YMgGa6 (P4/mmm)
functional: r²SCAN
unscreened Drude plasma frequency ħω_p: 7.42 eV
lowest of the three principal unscreened plasma energies: 7.36 eV
lowest plasmon energy ħω_pl: 14.02 eV
−ε′/ε″ (633 nm): 0.98
percentage of solar radiation absorbed by an opaque slab: 20 %
visible light transmittance of a 10 nm film: 11 %

CrNbVO6 (P4_2nm, #102)
functional: HSE
maximum magnitude of the atomic-sphere moment μ(Cr): 2.43 μ_B
maximum magnitude of the atomic-sphere moment μ(V): 0.85 μ_B

Ag2SnF6 (P2_1/c, #14)
functional: r²SCAN
hole effective mass along b: 5.0 m_0
effective mass of holes at 6° to the bc-plane normal: 7.6 m_0
hole band mass in a direction inclined at 6° to [001]: 40 m_0

La2Pd2SbAs (P-6m2, #187)
functional: r²SCAN
La 5d orbital occupancy per atom: 1.9
centroid of the occupied La 5d PDOS (EF = 0): -3.12 eV
La 4f orbital occupancy per atom: 0.2
centroid of the occupied La 4f PDOS (EF = 0): -2.26 eV
Pd 4d orbital occupancy per atom: 9.3
centroid of the occupied Pd 4d PDOS (EF = 0): -3.59 eV

Sc2Ni9In (R-3m, #166)
functional: r²SCAN
mean atomic volume: 13 A^3/atom

Sc3Ru4Al (Pmmm, #47)
functional: r²SCAN
bulk modulus B0: 164 GPa

Na2CrHf2Te6 (C2/m, #12)
functional: r2SCAN+rVV10
centroid of the occupied Te 5p PDOS (EF = 0): -3.34 eV

Cs2NaInBi2 (Ibam, #72)
functional: r2SCAN+rVV10
rate of change of the band gap with pressure: 125 meV/GPa
calculated dE_g/d ln V: -2.08 eV
calculated aV (lowest direct gap): -2.71 eV
bulk modulus of elasticity: 16.7 GPa

TiSnS3 (Pnma)
functional: r2SCAN + SOC
bandgap (r2SCAN, SOC included): 0.39 eV

Fr4KP4 (Cm, #8)
functional: r2SCAN+rVV10
effective mass mn* for electrons 6° away from the c axis: 0.45 m_0
electron effective mass me* along the b direction: 3.0 m_0
effective mass of electrons at an angle of 6° to the normal of the (100) plane: 5.8 m_0

Zr2Au3 (I4/mmm, #139)
functional: r²SCAN
Fermi-level DOS including spin-orbit effects: 0.63 per eV per atom

MnCu5Sn2 (P4/mmm, #123)
functional: r²SCAN
ρλ along the worst axis: 14.1 ×10⁻¹⁶ Ω m²
current spin polarization: 43 %

NiRhZn (P-3m1)
functional: r²SCAN
mean atomic volume: 13 A^3/atom

KAgNpBr6 (P-31c, #163)
functional: r2SCAN+U
E_f: -1.5 eV per atom

Ac2ZrP2N6 (R-3m, #166)
functional: r²SCAN
E_f: -1.4 eV per atom

MgPd4PtAs (P4/mmm, #123)
functional: r²SCAN
volume-normalized absorption cross section of a small nanosphere in water (400–700 nm): 16 μm²/μm³
volume-normalized absorption cross section of a small nanosphere in water (700–1350 nm): 3.8 μm²/μm³

BaSrZn2Si2 (P-3m1)
functional: r²SCAN
bulk modulus B0: 52 GPa

NiCuAl (Cmcm, #63)
functional: r²SCAN
E_f: -0.4 eV per atom

UPt2 (Cmcm)
functional: r²SCAN
mean atoms-in-molecules (AIM) basin volume for U: 18.5 Å^3
mean atoms-in-molecules (AIM) basin volume for Pt: 20.3 Å^3

Cs2ThPu3O12 (R-3, #148)
functional: r2SCAN+U
mean atoms-in-molecules (AIM) basin volume for Cs: 42.3 Å^3
mean atoms-in-molecules (AIM) basin volume for Th: 18.4 Å^3
mean atoms-in-molecules (AIM) basin volume for Pu: 14.2 Å^3
mean atoms-in-molecules (AIM) basin volume for O: 17.4 Å^3

ScRu2In (P4/mmm, #123)
functional: r²SCAN
Sc 3d orbital occupancy per atom: 1.8
centroid of the occupied Sc 3d PDOS (EF = 0): -2.06 eV
Ru 4d orbital occupancy per atom: 7.5
centroid of the occupied Ru 4d PDOS (EF = 0): -1.75 eV
In 5s orbital occupancy per atom: 1.0
centroid of the occupied In 5s PDOS (EF = 0): -6.40 eV

CaRh2Al9 (I4_1/amd, #141)
functional: r²SCAN
unscreened Drude plasma frequency ħω_p: 2.77 eV
lowest of the three principal unscreened plasma energies: 2.24 eV
lowest plasmon energy ħω_pl: 16.41 eV
−ε′/ε″ (633 nm): 0.08
percentage of solar radiation absorbed by an opaque slab: 38 %
visible light transmittance of a 10 nm film: 17 %

IrSbP (P2_1/c, #14)
functional: r2SCAN shifted to the HSE06 gap
long-wavelength refractive index: 4.01
high-frequency dielectric constant: 16.1
n at 589 nm: 5.09
Δn (long-wavelength limit): 0.184
Δn(589 nm): 0.722
threshold energy for direct absorption of 1 per micrometer: 1.62 eV

BaSrSi (P4/nmm, #129)
functional: r²SCAN
rate of change of the band gap with pressure: -81.2 meV/GPa
calculated dE_g/d ln V: 2.10 eV
calculated aV (lowest direct gap): 2.10 eV
bulk modulus of elasticity: 25.9 GPa